{"compound": "low-density a-InGaZnO4 (ρ = 5.53 g/cm³)", "system": "O atom (bonded to 1 In, 1 Ga and 1 Zn at 1.84 to 2.18 Å), pristine, quenched model 5", "method": "r²SCAN with semicore states", "remark": "such values missed their lab check; a learned potential made the glass; the sign means little, as η is near 1", "quadrupole coupling C_Q of ¹⁷O [MHz]": -3.35}